Simulation summary

Gd2Ag2Ge3 in P21/m; PBE+U; magnetic moment per atom: 0.0 μ_B/atom
Pb3Si3N8 in C2; PET-OMat-S (machine-learned potential); arithmetic mean of the Voigt and Reuss shear moduli: 57.40 GPa; Young's modulus E in the Hill approximation: 149.8 GPa; Poisson's ratio νH in the Hill approximation: 0.305; polycrystalline longitudinal sound velocity: 5.321 km s⁻¹; vt (polycrystal): 2.818 km s⁻¹; Debye temperature derived from elastic moduli: 394.6 K